Calculated properties

DFT (r2SCAN) run on WCr4 (space group I4/m, #87) finished: lattice constant a = 6.507 Å, lattice parameter c = 2.916 Å
DFT (r2SCAN) run on La3InSn3 (space group C2/m, #12) finished: lattice constant a = 12.14 Å, b = 4.747 Å, lattice parameter c = 15.67 Å, calculated density = 6.836 g cm⁻³, mean distance to the closest neighbouring atom = 3.139 Å, conventional unit cell angle β = 107.3 degrees
r²SCAN+D3(BJ) run on ordered InTe0.5Se0.5 (space group P-3m1, #164) finished: lattice constant a = 4.174 Å, lattice parameter c = 17.37 Å, calculated density = 5.528 g cm⁻³, mean distance to the closest neighbouring atom = 2.741 Å, average interlayer spacing = 8.684 Å
DFT (PBEsol) run on Y2Ni4GeSb3 (space group C222, #21), palladium atom occupying a nickel lattice site (site 2 of 3), 1 of 12 replaced finished: lattice constant a = 6.040 Å, b = 6.040 Å, lattice parameter c = 9.902 Å, ⟨d⟩ from the doped site to its 4 NNs = 2.607 Å, lattice volume change on a per-atom basis = 1.119 %
DFT (r2SCAN) run on NaHClBr (space group Cm, #8) finished: lattice constant a = 7.569 Å, b = 4.386 Å, lattice parameter c = 6.660 Å, calculated density = 2.263 g cm⁻³, mean distance to the closest neighbouring atom = 1.900 Å, conventional unit cell angle β = 112.3 degrees
DFT (r2SCAN) run on Ba2LaFeO6 (space group Fm-3m, #225) finished: lattice constant a = 8.392 Å
DFT (r2SCAN) run on delta′-dititanium nitride, aluminum atom occupying a titanium lattice site, 1 of 20 replaced finished: lattice constant a = 4.121 Å, lattice parameter c = 8.814 Å, ⟨d⟩ from the doped site to its 3 NNs = 2.018 Å, lattice volume change on a per-atom basis = -0.770 %
DFT (PBEsol) run on Pb4Sn2Se3Te3 (space group P1, #1) finished: lattice constant a = 4.394 Å, b = 7.596 Å, lattice parameter c = 11.66 Å
DFT (r2SCAN) run on Co3PtAl4 (space group P4/mmm, #123), rhodium atom occupying a cobalt lattice site (site 3 of 3), 1 of 12 replaced finished: lattice constant a = 3.988 Å, lattice parameter c = 6.148 Å, ⟨d⟩ from the doped site to its 8 NNs = 2.505 Å, lattice volume change on a per-atom basis = 1.185 %
DFT (r2SCAN) run on Cd2HgZn2Se5 (space group R3m), Sb substituting for Se (next to 3 Cd and 1 Zn), 1 in 20 finished: lattice constant a = 4.195 Å, lattice parameter c = 52.55 Å, ⟨d⟩ from the doped site to its 4 NNs = 2.694 Å, lattice volume change on a per-atom basis = 0.932 %
DFT (PBEsol) run on Mn3N2, (101) film, about 11 Å thick (remark: not the ground state; doubtful) finished: lattice constant a = 2.793 Å, b = 12.18 Å, mean distance to the closest neighbouring atom = 1.864 Å, separation of the outermost nuclei along the surface normal = 9.237 Å
r²SCAN+D3(BJ) run on ZrVS2Se2 (space group P-3m1, #164) finished: lattice constant a = 3.554 Å, lattice parameter c = 11.86 Å
DFT (r2SCAN) run on Cs4RuO4 (space group I4/m, #87), nitrogen atom occupying an oxygen lattice site, 1 of 16 replaced (remark: not the ground state) finished: lattice constant a = 8.650 Å, lattice parameter c = 5.935 Å, mean shortest interatomic distance from the doping site = 1.716 Å, lattice volume change on a per-atom basis = 0.251 %
DFT (r2SCAN) run on GeCr2VSe6 (space group R3, #146) finished: lattice constant a = 6.464 Å, lattice parameter c = 17.23 Å
r²SCAN+D3(BJ) run on copper metasilicate (CuSiO3) (space group Pmma, #51), palladium atom occupying a copper lattice site, 1 of 6 replaced (remark: not the ground state) finished: lattice constant a = 8.611 Å, b = 2.844 Å, lattice parameter c = 4.698 Å, ⟨d⟩ from the doped site to its 4 NNs = 1.994 Å, lattice volume change on a per-atom basis = 2.209 %
DFT (r2SCAN) run on La4Al3O10 (space group I4/mmm, #139), carbon atom occupying an oxygen lattice site (site 3 of 4), 10% C-doped finished: lattice constant a = 3.782 Å, lattice parameter c = 28.35 Å, mean shortest interatomic distance from the doping site = 2.192 Å, lattice volume change on a per-atom basis = 2.301 %